Simulation summary

crystal; space group; functional; remark; structural energy difference relative to the Cmc21 form [meV atom⁻¹]
SiTe; F-43m; rSCAN; doubtful: it includes the strain energy of another functional's geometry; 690.7